Calculated properties

When the abstraction Rh(EtCp)(CO)2(g) + OH(g) → Rh(cyclo[C(CHCH3)CHCHCHCH])(CO)2(g) + H2O(g) is calculated with PBE0-D3(BJ)//ωB97X-D3(BJ) (remark: the same calculation in ωB97M-V missed its lab check on transition metals' reaction enthalpies), the reaction enthalpy at 298 K is -127.9 kJ/mol. We ran ωB97M-V//ωB97X-D3(BJ) on the reaction of Sn(OH)Cl with H2O to form Sn(OH)2 and HCl in the gas phase and found that its reaction enthalpy at 298 K is 63.6 kJ/mol, its Gibbs energy of reaction at 100 °C and 1 bar is 66.7 kJ/mol, its Gibbs energy of reaction at 200 °C and 1 bar is 67.4 kJ/mol, its Gibbs energy of reaction at 300 °C and 1 bar is 68.0 kJ/mol and its Gibbs energy of reaction at 400 °C and 1 bar is 68.4 kJ/mol. When the ligand-exchange pathway from ScHCl2 + BH3 to ScH2Cl + BH2Cl in the gas phase is calculated with PW6B95-D3(BJ)//ωB97X-D3(BJ) (remark: not checked against measurements), the reaction enthalpy at 298 K is 127.6 kJ/mol. We ran PBE0-D3(BJ)//ωB97X-D3(BJ) on the reaction of RuH3F2 with H2 to form RuH4F and HF in the gas phase (remark: the same calculation in ωB97M-V missed its lab check on transition metals' reaction enthalpies) and found that its reaction enthalpy at 298 K is -22.2 kJ/mol. When the ligand-exchange pathway from WOF4 + SiH2Cl2 to WH(O)F3 + SiHCl2F in the gas phase is calculated with ωB97M-V//ωB97X-D3(BJ) (remark: not checked against measurements), the reaction enthalpy at 298 K is -14.2 kJ/mol, the Gibbs energy of reaction at 100 °C and 1 bar is -21.7 kJ/mol, the Gibbs energy of reaction at 200 °C and 1 bar is -23.8 kJ/mol, the Gibbs energy of reaction at 300 °C and 1 bar is -25.9 kJ/mol and the Gibbs energy of reaction at 400 °C and 1 bar is -28.0 kJ/mol. We ran PW6B95-D3(BJ)//ωB97X-D3(BJ) on gas-phase silyl group transfer between Ti(CH3)Cl3 and Si2Cl6 producing Ti(SiCl3)Cl3 and SiCl3CH3 (remark: not checked against measurements) and found that its reaction enthalpy at 298 K is -23.8 kJ/mol. When the gas-phase reaction Hf(CH3O)(MeCp)2(CH3) + cyclo[NHSiH2NHSiH2] → Hf(NHSiH2NHSiH2(cyclo[C(CH3)CHCHCHCH]))(CH3O)(MeCp)(CH3) (second reactant: a molecular model of a silazane ring of two Si; surface modeled: silicon nitride) is calculated with PBE0-D3(BJ)//ωB97X-D3(BJ) (remark: not checked against measurements; the new group bends back onto the metal, which a surface may not allow; a structure keeps a stray imaginary mode), the reaction enthalpy at 298 K is -1.1 kJ/mol. We ran PW6B95-D3(BJ)//ωB97X-D3(BJ) on the ligand-exchange pathway from WOF4 + AlI3 to WOF3I + AlFI2 in the gas phase (remark: not checked against measurements) and found that its reaction enthalpy at 298 K is 2.7 kJ/mol. We ran r2SCAN-D4//ωB97X-D3(BJ) on gas-phase silyl group transfer between NbBr5 and SiH2Cl2 producing Nb(SiHCl2)Br4 and HBr (remark: not checked against measurements; an atom bridges the metal and another atom in the product) and found that its reaction enthalpy at 298 K is 98.0 kJ/mol. We ran PBE0-D3(BJ)//ωB97X-D3(BJ) on the ligand-exchange pathway from ReF6 + AlH3 to ReHF5 + AlH2F in the gas phase (remark: not checked against measurements; strong spin-orbit coupling is left out) and found that its reaction enthalpy at 298 K is -97.9 kJ/mol. When the gas-phase insertion reaction of SiHCl with TiCl4 giving Ti(SiHCl2)Cl3 is calculated with r2SCAN-D4//ωB97X-D3(BJ) (remark: the same calculation in ωB97M-V missed its lab check on transition metals' reaction enthalpies), the reaction enthalpy at 298 K is -127.7 kJ/mol. When the ligand-exchange reaction Cu(iPr-AMD) + Al(C2H5)3 → Cu(C2H5) + Al(iPr-AMD)(C2H5)2 in the gas phase (iPr-amd: N,N'-diisopropylacetamidinate) is calculated with PW6B95-D3(BJ)//ωB97X-D3(BJ) (remark: not checked against measurements), the reaction enthalpy at 298 K is -138.0 kJ/mol. We ran PW6B95-D3(BJ)//ωB97X-D3(BJ) on the gas-phase ligand exchange AlH(CH3)2 + SiH(CH3)3 → AlH2(CH3) + Si(CH3)4 (remark: not checked against measurements) and found that its reaction enthalpy at 298 K is -0.2 kJ/mol. When the reaction of AlH(CH3)2 with HBr to form Al(CH3)2Br and H2 in the gas phase is calculated with PBE0-D3(BJ)//ωB97X-D3(BJ), the reaction enthalpy at 298 K is -159.5 kJ/mol. We ran ωB97M-V//ωB97X-D3(BJ) on the reaction of Sn(CH3)3(OH) with H2O to form Sn(CH3)2(OH)2 and CH4 in the gas phase and found that its reaction enthalpy at 298 K is -56.0 kJ/mol, its Gibbs energy of reaction at 100 °C and 1 bar is -50.6 kJ/mol, its Gibbs energy of reaction at 200 °C and 1 bar is -49.3 kJ/mol, its Gibbs energy of reaction at 300 °C and 1 bar is -48.1 kJ/mol and its Gibbs energy of reaction at 400 °C and 1 bar is -46.8 kJ/mol. We ran r2SCAN-D4//ωB97X-D3(BJ) on the gas-phase reaction Al(N(CH3)2)3 + Br → Al(CH3NCH2)(N(CH3)2)2 + HBr and found that its reaction enthalpy at 298 K is -4.4 kJ/mol. When the gas-phase protolysis PtH(CH3)(cod) + H2 → PtH2(cod) + CH4 (cod: 1,5-cyclooctadiene) is calculated with ωB97M-V//ωB97X-D3(BJ) (remark: this method missed its lab check on transition metals' reaction enthalpies), the reaction enthalpy at 298 K is -59.4 kJ/mol, the Gibbs energy of reaction at 100 °C and 1 bar is -65.3 kJ/mol, the Gibbs energy of reaction at 200 °C and 1 bar is -66.6 kJ/mol, the Gibbs energy of reaction at 300 °C and 1 bar is -67.5 kJ/mol and the Gibbs energy of reaction at 400 °C and 1 bar is -68.2 kJ/mol. When the formation of WH(SH)(CO)5 from W(CO)5 and H2S by gas-phase oxidative addition is calculated with CCSD(T)//ωB97X-D3(BJ) (remark: the same calculation in ωB97M-V missed its lab check on transition metals' reaction enthalpies; the path may end in a higher isomer of the product), the reaction enthalpy at 298 K is -84.1 kJ/mol. When the gas-phase ligand exchange Mo(N(CH3)2)4 + SiH2I2 → Mo(N(CH3)2)3I + SiH2IN(CH3)2 is calculated with ωB97M-V//ωB97X-D3(BJ) (remark: not checked against measurements), the reaction enthalpy at 298 K is -68.9 kJ/mol, the Gibbs energy of reaction at 100 °C and 1 bar is -76.9 kJ/mol, the Gibbs energy of reaction at 200 °C and 1 bar is -78.7 kJ/mol, the Gibbs energy of reaction at 300 °C and 1 bar is -80.4 kJ/mol and the Gibbs energy of reaction at 400 °C and 1 bar is -82.0 kJ/mol. When the Nb(CH2)(CH3)2Cl2 + HCl abstraction channel of the gas-phase Cl + Nb(CH3)3Cl2 reaction is calculated with PBE0-D3(BJ)//ωB97X-D3(BJ) (remark: the same calculation in ωB97M-V missed its lab check on transition metals' reaction enthalpies; a species has a lower, rearranged form), the reaction enthalpy at 298 K is -31.9 kJ/mol. We ran PBE0-D3(BJ)//ωB97X-D3(BJ) on the gas-phase silylation Ni(CH2CHCH2)Cp + Si2Cl6 → Ni(SiCl3)Cp + SiCl3CH2CHCH2 (remark: not checked against measurements; a ground state's spin is unsure) and found that its reaction enthalpy at 298 K is 15.4 kJ/mol. When the gas-phase protolysis Mo(N(CH3)2)4 + HCOOH → Mo(N(CH3)2)3(HCOO) + HN(CH3)2 is calculated with r2SCAN-D4//ωB97X-D3(BJ) (remark: the same calculation in ωB97M-V missed its lab check on transition metals' reaction enthalpies), the reaction enthalpy at 298 K is -53.7 kJ/mol. We ran r2SCAN-D4//ωB97X-D3(BJ) on the ligand-exchange pathway from HfH3I + SiH4 to HfH4 + SiH3I in the gas phase (remark: not checked against measurements) and found that its reaction enthalpy at 298 K is 131.6 kJ/mol. We ran ωB97M-V//ωB97X-D3(BJ) on the ligand-exchange pathway from MoF5 + BCl3 to MoClF4 + BCl2F in the gas phase (remark: not checked against measurements) and found that its reaction enthalpy at 298 K is -61.6 kJ/mol, its Gibbs energy of reaction at 100 °C and 1 bar is -62.7 kJ/mol, its Gibbs energy of reaction at 200 °C and 1 bar is -63.2 kJ/mol, its Gibbs energy of reaction at 300 °C and 1 bar is -63.8 kJ/mol and its Gibbs energy of reaction at 400 °C and 1 bar is -64.4 kJ/mol.